r2SCAN run on wolframite-type ScNbO4, (11-1)-oriented surface finished: surface energy = 1.06 J/m²
r2SCAN run on trigonal Mg2SiO4 [P-3m1], (11-21)-oriented surface finished: surface energy = 1.45 J/m²
r2SCAN run on hexagonal Ti5Sn3 [P63/mcm], (10-11)-oriented surface finished: surface energy = 1.67 J/m²
r2SCAN run on cubic Tl4Al3Si3O12F [P-43n], (111)-oriented surface finished: surface energy = 1.02 J/m²